Compound	Theory	Remark	Result
cubic NiSi$_{2}$(110)/orthorhombic InOF(100)	r2SCAN+rVV10	this method failed a lab check: work of separation	work of separation (WoS) 1.45 J/m²
Fm-3m VN(100) on I4/mmm In(101)	r2SCAN+rVV10	-	work of separation (WoS) 0.874 J/m²; minimum distance across the interface d$_{min}$ 2.92 Å; work function of VN minus that of In -0.249 eV
Fm-3m ThO2(110) on Pm-3m SrTiO3(110)	r2SCAN+rVV10	-	work of separation (WoS) 1.24 J/m²; minimum distance across the interface d$_{min}$ 2.40 Å; interface dipole Δ -0.755 eV
hexagonal Sr(0001)/cubic TiTc(111)	r2SCAN+rVV10	-	work of separation (WoS) 2.37 J/m²; minimum distance across the interface d$_{min}$ 3.24 Å; work function of Sr minus that of TiTc -1.64 eV
cubic LiCl(100)/cubic Ca$_{3}$BiN(100)	r2SCAN+rVV10	-	work of separation (WoS) 0.629 J/m²; minimum distance across the interface d$_{min}$ 1.93 Å; interface dipole Δ 0.574 eV
Fm-3m ThP(100) on Fm-3m HfN(100)	r2SCAN+rVV10	-	work of separation (WoS) 1.38 J/m²; minimum distance across the interface d$_{min}$ 2.68 Å; work function of ThP minus that of HfN 0.719 eV
R-3m Bi(01-12) on Pnma TlF3(010)	r2SCAN+rVV10	this method failed a lab check: work of separation	work of separation (WoS) 0.890 J/m²
cubic LiI(110)/tetragonal InGaAs$_{2}$(100) [zincblende (110)]	r2SCAN+rVV10	-	work of separation (WoS) 0.630 J/m²; minimum distance across the interface d$_{min}$ 2.93 Å; interface dipole Δ -0.280 eV
rhombohedral TeO$_{3}$(0001)/rhombohedral Ga$_{2}$O$_{3}$(0001)	r2SCAN+rVV10	-	work of separation (WoS) 2.77 J/m²; minimum distance across the interface d$_{min}$ 1.84 Å; interface dipole Δ -0.254 eV
cubic Au(110)/monoclinic LiTa$_{3}$O$_{8}$(110)	r2SCAN+rVV10	this method failed a lab check: work of separation	work of separation (WoS) 0.479 J/m²
orthorhombic Li$_{3}$PO$_{4}$(101)/cubic InP(100)	r2SCAN+rVV10	-	work of separation (WoS) 0.780 J/m²; minimum distance across the interface d$_{min}$ 2.18 Å; interface dipole Δ -0.839 eV
P-3m1 HfSe2(0001) on P63/mmc GaSe(0001)	r2SCAN+rVV10	-	work of separation (WoS) 0.287 J/m²; minimum distance across the interface d$_{min}$ 3.86 Å; interface dipole Δ 0.0521 eV
P42/mnm SnO2(110) on I41/amd ScVO4(100)	r2SCAN+rVV10	-	work of separation (WoS) 1.45 J/m²; minimum distance across the interface d$_{min}$ 2.04 Å; interface dipole Δ 0.664 eV
Pnma GdGaO3(001) on Fd-3m Si(110)	r2SCAN+rVV10	-	work of separation (WoS) 2.08 J/m²; minimum distance across the interface d$_{min}$ 1.77 Å; interface dipole Δ -1.85 eV
P63mc GaN(11-20) on Pbcn CaNb2O6(100)	r2SCAN+rVV10	-	work of separation (WoS) 1.08 J/m²; minimum distance across the interface d$_{min}$ 2.00 Å; interface dipole Δ 3.30 eV
Fm-3m CaS(100) on Pnma Sb2S3(101), fit 2	r2SCAN+rVV10	-	work of separation (WoS) 0.366 J/m²; minimum distance across the interface d$_{min}$ 2.95 Å; interface dipole Δ -0.558 eV
trigonal HfS$_{2}$(0001)/trigonal SnS$_{2}$(0001)	r2SCAN+rVV10	-	work of separation (WoS) 0.275 J/m²; minimum distance across the interface d$_{min}$ 3.71 Å; interface dipole Δ -0.0468 eV
cubic NbRh$_{3}$(100)/trigonal Mg$_{3}$Sb$_{2}$(0001)	r2SCAN+rVV10	this method failed a lab check: work of separation	work of separation (WoS) 3.05 J/m²
orthorhombic BaZnF$_{4}$(010)/monoclinic ScAl$_{3}$N$_{4}$(010) [wurtzite (11-20)]	r2SCAN+rVV10	-	work of separation (WoS) 0.799 J/m²; minimum distance across the interface d$_{min}$ 1.81 Å; interface dipole Δ -0.287 eV
orthorhombic BaTiO$_{3}$(100)/tetragonal Ba$_{3}$In$_{2}$O$_{6}$(001)	r2SCAN+rVV10	-	work of separation (WoS) 2.88 J/m²; minimum distance across the interface d$_{min}$ 1.92 Å; interface dipole Δ 1.87 eV
cubic NaCl(100)/tetragonal CdSnP$_{2}$(100)	r2SCAN+rVV10	-	work of separation (WoS) 0.144 J/m²; minimum distance across the interface d$_{min}$ 2.72 Å; interface dipole Δ -0.541 eV
orthorhombic P$_{2}$O$_{5}$(100)/tetragonal ZnP$_{2}$(001)	r2SCAN+rVV10	-	work of separation (WoS) 0.161 J/m²; minimum distance across the interface d$_{min}$ 2.23 Å; interface dipole Δ -0.265 eV
orthorhombic Sr$_{2}$Ta$_{2}$O$_{7}$(010)/monoclinic SrNb$_{2}$O$_{6}$(010)	r2SCAN+rVV10	-	work of separation (WoS) 0.839 J/m²; minimum distance across the interface d$_{min}$ 2.23 Å; interface dipole Δ -1.22 eV
cubic NaF(100)/hexagonal CaTa$_{4}$O$_{11}$(10$\bar{1}$2)	r2SCAN+rVV10	-	work of separation (WoS) 0.685 J/m²; minimum distance across the interface d$_{min}$ 2.10 Å; interface dipole Δ -1.77 eV
I41/amd TiO2(112) on Fm-3m BaTe(100), fit 2	r2SCAN+rVV10	-	work of separation (WoS) 0.382 J/m²; minimum distance across the interface d$_{min}$ 2.71 Å; interface dipole Δ 0.859 eV
cubic NaF(100)/trigonal B$_{2}$O$_{3}$(01$\bar{1}$1)	r2SCAN+rVV10	-	work of separation (WoS) 0.428 J/m²; minimum distance across the interface d$_{min}$ 1.48 Å; interface dipole Δ -0.977 eV
cubic LiBr(100)/cubic GaAs(100), coincidence cell 2	r2SCAN+rVV10	-	work of separation (WoS) 0.506 J/m²; minimum distance across the interface d$_{min}$ 2.73 Å; interface dipole Δ -0.492 eV
cubic KZnF$_{3}$(110)/tetragonal BaTiO$_{3}$(110), coincidence cell 2	r2SCAN+rVV10	-	work of separation (WoS) 2.23 J/m²; minimum distance across the interface d$_{min}$ 1.94 Å; interface dipole Δ 0.542 eV
cubic Na$_{2}$Te(111)/cubic PbTe(111)	r2SCAN+rVV10	-	work of separation (WoS) 0.451 J/m²; minimum distance across the interface d$_{min}$ 3.05 Å; interface dipole Δ -0.643 eV
cubic ThO$_{2}$(111)/cubic CeO$_{2}$(111)	r2SCAN+rVV10	-	work of separation (WoS) 2.10 J/m²; minimum distance across the interface d$_{min}$ 2.39 Å; interface dipole Δ -0.0893 eV
R-3m PdCoO2(01-12) on P63/mmc Sm(0001)	r2SCAN+rVV10	-	work of separation (WoS) 4.35 J/m²; minimum distance across the interface d$_{min}$ 2.16 Å; work function of PdCoO$_{2}$ minus that of Sm 1.63 eV
tetragonal Ba$_{2}$Nb$_{5}$O$_{9}$(001)/orthorhombic IrSi(101), coincidence cell 2	r2SCAN+rVV10	-	work of separation (WoS) 1.46 J/m²; minimum distance across the interface d$_{min}$ 1.82 Å; work function of Ba$_{2}$Nb$_{5}$O$_{9}$ minus that of IrSi -1.82 eV